Calculated properties

Au2CdGeTe4 (space group Amm2) was studied in MACE-MPA-0 (machine-learned potential), where its enthalpy of formation equals -0.14 eV per atom.
In5Ga3P8 (indium gallium phosphide) (space group C2/m, no. 12) was studied in DFT-PBEsol, where its enthalpy of formation equals -0.03 eV per atom.
Within DFT-PBEsol, Ba2IrZnO6 (barium iridium zinc oxide) (space group Fm-3m, no. 225) is found to have an enthalpy of formation of -1.87 eV per atom.
the Y-Pt-Zn compound Y2PtZn (space group P4/mmm, no. 123) was studied in r²SCAN+rVV10, where its enthalpy of formation equals -0.85 eV per atom.
Within vdW-DF2, Y3BiO6 (space group R-3) is found to have an enthalpy of formation of -3.31 eV per atom.
C8H6N2O2S4 (space group P-1) was studied in BEEF-vdW, where its enthalpy of formation equals -0.19 eV per atom.
Within BEEF-vdW, NpPt2Ge2 (neptunium platinum germanide) (space group I4/mmm, no. 139) (remark: not the ground state; doubtful: the run may have ended in a false, metastable or unconverged electronic or spin state) is found to have an enthalpy of formation of -0.52 eV per atom.
Within DFT-r2SCAN, Ag3CuCl8 (silver copper chloride) (space group R-3m, no. 166) is found to have an enthalpy of formation of -0.46 eV per atom.
Within DFT (LDA), the Ir-Pd compound IrPd3 (space group Pm-3m, no. 221) is found to have an enthalpy of formation of 0.13 eV per atom.
Within DFT (LDA), Ag2MgC2O6 (space group R-3, no. 148) (remark: doubtful: it includes the strain energy of another functional's geometry) is found to have an enthalpy of formation of -1.51 eV per atom.
the Ca-Pt-In-Sn compound CaPt4In2Sn (space group R-3m, no. 166) was studied in SOGGA, where its enthalpy of formation equals -0.52 eV per atom.
GdKS2 (gadolinium potassium sulfide) (space group R-3m, no. 166) was studied in MACE-MPA-0 (machine-learned potential), where its enthalpy of formation equals -1.89 eV per atom.
Within DFT-r2SCAN, MgInF5 (space group C2/c) is found to have an enthalpy of formation of -3.25 eV per atom.
Within MACE-MPA-0 (machine-learned potential), Zr4CN (space group Cmmm, no. 65) is found to have an enthalpy of formation of -0.94 eV per atom.
the Cu-Co-Pt-Ni compound Cu3CoPtNi (space group P4mm, no. 99) was studied in DFT-r2SCAN (remark: doubtful: it includes the strain energy of another functional's geometry), where its enthalpy of formation equals 0.06 eV per atom.
Within DFT-PBEsol, SrSe2 (space group C2/c) is found to have an enthalpy of formation of -1.35 eV per atom.